formula; symmetry; system; method; remark; formation enthalpy [eV]
Hf1 Ni1 Ru1 Si2; I-4m2, no. 119; neutral Ni-on-Hf antisite (NiHf), 25-atom cell, from the pure elements; LDA; doubtful: it includes the strain energy of another functional's geometry; 3.09
Mo3 S7 Te1 W1; Pm, no. 6; neutral Te self-interstitial (Te_i), 24-atom cell, from the pure elements; rVV10; doubtful: the cells may differ in a second way, such as a distortion that only some of them made, so their differences needn't come from the stated change; 2.88
Cu3 Pd4 Sn2; C2/m, no. 12; neutral missing Pd atom (VPd) (next to 4 Cu, 4 Pd and 4 Sn), 36-atom cell, from the pure elements; GGA-PBEsol; -; 1.25
Pd12CuSb3; P4/mmm; neutral Sb-on-Pd antisite (site 4 of 5), 32-atom cell, from the pure elements; r²SCAN+SOC; doubtful: it includes the strain energy of another functional's geometry; 0.02
Hf4 S10 Ti1; P-3m1, no. 164; neutral missing S atom (VS) (site 2 of 5), 45-atom cell, from the pure elements; rVV10; -; 1.70
S7 Se1 Sn1 W3; P3m1, no. 156; neutral F interstitial (F_i), 36-atom cell, from the pure elements; r²SCAN+SOC; doubtful: it includes the strain energy of another functional's geometry; 1.03
Au4 In2 Sb1; P21/m, no. 11; neutral missing Au atom (VAu) (7-fold site), 28-atom cell, from the pure elements; mBEEF; doubtful: it includes the strain energy of another functional's geometry; 0.83
Mo2 S1 Te3; P3m1, no. 156; neutral missing Mo atom (VMo) (site 4 of 4), 36-atom cell, from the pure elements; TM; doubtful: it includes the strain energy of another functional's geometry; 3.66
MgCoF5; C2/c; neutral Mg vacancy, 28-atom cell, from the pure elements; MS0; "not the ground state; doubtful: it includes the strain energy of another functional's geometry"; 11.32
Nb2 S8 Sn1 Ti1; -; neutral missing Nb atom (VNb) (site 1 of 2) in a sheet, 36-atom cell, from the pure elements; TM; doubtful: it includes the strain energy of another functional's geometry; 4.00
Sc1 Si1 Zr1; P4/nmm, no. 129; neutral missing Si atom (VSi), 24-atom cell, from the pure elements; r²SCAN+SOC; -; 3.29
Co3 Ge8 Ni1; C2, no. 5; neutral missing Ge atom (VGe) (site 2 of 4), 36-atom cell, from the pure elements; r²SCAN; -; 1.42